Simulation summary

crystal  symmetry  case  functional  remark  atomic spin population (Voronoi partitioning) [electrons]
diamond cubic Si  Fd-3m  interstitial B, charge 0, spin 1/2, about Cs symmetry, nucleus: Si with 4 Si at 2.34 to 2.35 Å, 3.48 Å from the atom with the most spin, mean of 2 alike  DD-PBE0 on HSE06 geometries  this charge is never the stable one  0.032